First-principles data

InPt5P (space group P4/mmm), phosphorus-site gallium, 1 out of 4 by DFT (PBE) → average DOS within approximately ±0.4 eV of the Fermi level 0.294 states/eV per atom
Al3InN4 (space group P-43m) by DFT (PBE) → V/N 11.8 A^3/atom
Al5Mo (space group R-3c) by r²SCAN+rVV10 → average DOS within approximately ±0.4 eV of the Fermi level 0.229 states/eV per atom
ordered W0.75Mo0.25S0.25Se1.75 (space group P3m1), neutral vacant tungsten site (site 2 of 3), 36-site supercell, all Δμ = 0 relative to the elemental phases by PET-OMat-S+D3(BJ) (machine-learned potential) → E_f 4.28 eV